DFT results

[CHGNet 0.3.0 (machine-learned potential)] monoclinic MoW₂Al₃O₁₂ (#12) (remark: doubtful: the cell and its end members may not have kept one structure): energy of mixing from WAlO4 and MoAlO4 in the Cmmm structure = -14.06 meV/atom